Simulation summary

compound & system & theory & remark & migration energy at -2% biaxial strain in the (001) plane [eV] & Em under [100] uniaxial stress at -1% strain (most favourable orientation) [eV] & Em under [100] uniaxial stress at +1% strain (most favourable orientation) [eV] \\
\hline
rhombohedral perovskite lanthanum aluminate & diffusion of interstitial Br, path: the lowest for long-range travel, charge -1 & r2SCAN & rough, as the host's stress is far from linear; a rival form or path lies close; an unconfirmed saddle; it may have changed its form; not checked against measurements & 1.535 & 1.608 & 1.711 \\